Relaxed structures from a DFT study of these cases:
- an O vacancy with added N near the interface of orthorhombic HfO2(100) on amorphous SiO2
- an O vacancy near the interface of orthorhombic HfO2(100) on amorphous SiO2

They can include metastable forms and reference structures, such as a clean host or a free molecule. Learned potentials proposed many of the starting structures, and made any amorphous part.

A periodic cell (Hf50O174Si37), relaxed in r2SCAN:
261
Lattice="11.2608 0 0 0.0512 11.2991 0 0 0 25.829" pbc="T T T"
O 6.708 1.054 0.11
O 2.851 5.992 0.217
O 4.919 7.628 0.242
O 9.272 1.891 0.298
O 0.308 6.74 0.336
O 7.224 8.826 0.261
O 4.852 4.121 0.401
O 2.441 10.898 0.356
Hf 2.407 1.822 0.909
Hf 9.063 4.102 0.934
Hf 1.067 4.918 0.909
Hf 3.541 9.292 1.101
Hf 11.254 8.576 1.161
Hf 6.811 10.677 1.241
Hf 5.883 2.772 1.33
Hf 4.625 5.842 1.293
Hf 10.44 0.593 1.408
Hf 8.197 7.378 1.399
O 8.769 10.679 1.722
O 4.227 1.572 1.752
O 10.854 3.671 1.825
O 6.56 6.17 1.861
O 1.844 8.405 1.884
O 0.962 1.079 2.424
O 7.679 3.306 2.394
O 2.021 3.393 2.385
O 5.331 10.046 2.401
O 9.905 7.891 2.536
O 8.865 5.574 2.557
O 6.481 1.006 2.688
O 3.261 5.559 2.694
O 4.142 7.888 2.663
O 11.009 10.18 2.662
O 0.738 6.076 2.937
O 5.3 3.964 3.012
O 7.488 8.614 2.995
O 3.028 10.658 3.009
O 9.784 1.594 3.098
Hf 4.612 0.514 3.591
Hf 0.276 2.822 3.583
Hf 7.035 5.087 3.623
Hf 2.412 7.274 3.604
Hf 9.25 9.643 3.697
Hf 7.938 1.797 3.989
Hf 3.424 4.038 4.009
Hf 10.28 6.263 3.989
Hf 5.631 8.553 3.966
Hf 1.28 10.82 3.972
O 3.465 1.945 4.437
O 10.303 4.194 4.506
O 5.803 6.486 4.462
O 1.266 8.729 4.501
O 8.075 11.044 4.504
O 0.513 1.273 5.01
O 7.282 3.541 5.022
O 9.533 8.059 5.018
O 5.038 10.318 5.023
O 2.73 5.794 5.117
O 6.137 1.29 5.232
O 1.653 3.531 5.19
O 8.428 5.799 5.171
O 3.936 8.043 5.273
O 10.703 10.298 5.266
O 4.657 4.242 5.694
O 0.164 6.486 5.71
O 6.909 8.784 5.682
O 2.446 11.033 5.722
O 9.129 1.994 5.758
Hf 9.068 4.072 6.246
Hf 6.825 10.867 6.248
Hf 2.265 1.8 6.284
Hf 4.561 6.309 6.26
Hf 0.089 8.565 6.259
Hf 8.1 7.401 6.55
Hf 10.331 0.585 6.591
Hf 5.845 2.848 6.61
Hf 1.385 5.09 6.65
Hf 3.625 9.648 6.618
O 4.118 1.702 7.141
O 6.411 6.207 7.096
O 8.653 10.683 7.094
O 10.854 3.955 7.221
O 1.904 8.545 7.153
O 0.83 1.121 7.615
O 7.598 3.434 7.649
O 9.862 7.942 7.59
O 3.154 5.646 7.657
O 5.409 10.187 7.664
O 6.531 1.152 7.839
O 8.803 5.663 7.772
O 1.981 3.388 7.865
O 4.241 7.945 7.883
O 11.001 10.165 7.926
O 0.793 6.339 8.274
O 7.511 8.496 8.323
O 9.727 1.497 8.395
O 5.252 3.926 8.38
O 3.046 10.774 8.38
Hf 6.962 5.148 8.841
Hf 4.755 0.645 8.869
Hf 2.482 7.427 8.878
Hf 9.16 9.741 8.861
Hf 11.209 2.847 8.963
Hf 10.23 6.432 9.107
Hf 5.705 8.628 9.246
Hf 1.217 10.859 9.213
Hf 7.969 1.978 9.319
Hf 3.405 4.009 9.268
O 5.692 6.563 9.663
O 3.523 1.917 9.848
O 1.289 8.817 9.789
O 8.081 11.151 9.834
O 10.816 4.608 10.078
O 9.614 8.139 10.146
O 0.56 1.273 10.212
O 2.729 5.8 10.163
O 8.47 5.866 10.256
O 5.03 10.394 10.31
O 7.18 3.725 10.438
O 6.088 1.473 10.466
O 1.772 3.477 10.62
O 3.801 8.15 10.634
O 10.646 10.382 10.664
O 6.953 8.875 10.884
O 4.622 4.287 11.045
O 0.176 6.759 11.007
O 2.341 10.875 11.12
Hf 9.101 4.075 11.28
O 8.853 1.962 11.351
Hf 4.47 6.336 11.415
Hf 6.709 11.003 11.418
Hf 2.298 1.627 11.466
Hf 0.132 8.667 11.498
Hf 8.261 7.44 11.591
Hf 1.118 5.148 11.667
Hf 10.074 0.556 12.009
Hf 5.974 3.092 12.065
O 6.441 6.413 12.099
Hf 3.624 9.659 12.16
O 10.837 3.717 12.44
O 8.342 10.614 12.514
O 2.875 5.956 12.654
O 3.716 1.08 12.82
O 0.6 1.365 12.762
O 9.752 8.425 12.76
O 8.902 5.893 12.853
O 6.297 1.291 13.02
O 1.515 8.823 12.955
O 5.366 10.407 12.996
O 4.714 7.768 13.144
O 2.025 3.312 13.191
O 7.536 3.887 13.157
O 7.427 8.381 13.401
Si 0.448 2.824 13.457
Si 6.215 7.301 13.496
O 4.665 3.522 13.592
O 0.704 5.741 13.641
Si 8.864 9.53 13.633
Si 4.989 0.577 13.712
O 10.38 10.539 13.73
O 9.788 0.592 14.026
Si 7.981 5.22 14.026
Si 2.176 6.098 14.158
O 3.227 9.992 14.167
Si 3.258 3.561 14.331
O 6.697 6.156 14.557
Si 2.054 8.987 14.561
O 11.214 2.895 14.939
O 2.451 7.464 14.935
O 2.894 4.952 15.051
O 8.558 9.59 15.207
O 4.947 0.809 15.327
O 2.938 2.378 15.398
O 8.835 5.015 15.387
O 1.199 9.388 15.872
O 0.444 0.477 15.968
Si 11.05 1.906 16.201
Si 4.185 1.896 16.304
O 9.551 7.415 16.319
O 5.026 3.284 16.526
O 9.487 1.754 16.569
Si 9.007 8.926 16.594
Si 9.419 5.835 16.666
Si 0.436 10.429 16.843
O 10.788 5.096 17.129
O 10.229 9.811 17.189
O 7.472 3.238 17.271
O 0.547 2.673 17.411
O 7.675 8.969 17.53
Si 6.009 3.699 17.742
O 3.756 1.393 17.792
Si 8.643 2.299 17.826
O 8.533 5.757 18.002
Si 11.037 3.869 18.175
O 6.035 5.259 18.204
O 1.06 10.86 18.296
O 7.983 1.057 18.619
O 9.647 3.211 18.728
O 5.581 2.787 19.004
Si 7.324 5.863 19.035
Si 7.048 8.884 19.027
O 5.431 9.025 19.245
Si 4.295 1.851 19.276
O 0.69 4.317 19.393
O 7.307 7.384 19.554
O 10.085 0.054 19.719
O 1.288 6.888 19.713
Si 0.384 10.829 19.783
Si 8.495 0.162 19.864
O 7.809 10.021 19.896
O 4.763 0.538 20.071
O 0.375 9.275 20.164
O 3.313 2.657 20.308
O 7.52 4.983 20.373
Si 1.208 5.425 20.402
O 2.998 8.81 20.402
Si 1.495 8.224 20.606
Si 4.605 8.777 20.638
O 2.695 5.102 20.905
O 1.078 0.368 20.958
O 8.18 0.952 21.222
O 5.13 4.296 21.189
Si 3.605 3.874 21.38
O 5.032 7.402 21.375
Si 4.728 0.192 21.659
Si 6.63 4.59 21.664
O 0.228 5.482 21.691
O 5.039 9.91 21.713
O 1.119 7.898 22.149
O 3.302 0.508 22.291
O 7.294 3.261 22.276
Si 1.708 0.643 22.425
O 5.85 1.043 22.446
Si 7.342 1.66 22.376
O 6.516 5.776 22.767
Si 0.469 6.582 22.856
Si 5.425 6.972 22.889
O 1.375 2.114 23.034
O 3.382 3.623 22.97
O 1.267 10.883 23.575
O 4.093 6.579 23.703
O 10.349 6.752 23.663
O 6.125 8.188 23.728
O 8.142 1.367 23.756
O 1.607 6.147 23.9
Si 2.485 2.808 24.05
Si 2.818 6.909 24.683
O 3.28 1.695 24.893
O 2.643 8.446 25.143
Si 7.916 1.897 25.239
Si 10.123 6.42 25.247
Si 5.843 8.656 25.231
Si 1.158 11.055 25.171
O 1.858 3.552 25.412
O 10.615 4.76 25.473
O 7.414 3.398 25.584
O 5.179 10.085 25.613
O 0.587 1.217 25.712
O 8.581 5.878 25.791
O 9.63 7.974 25.824
O 11.174 10.209 25.811
